Computed values

Formula, Space group, Theory, Result
Y3Hf4N8, R-3m, r²SCAN, V/N 13 Å³/atom
Zr3Ni5Pd4, Amm2, r²SCAN, total magnetic moment per atom 0.0 μ_B/atom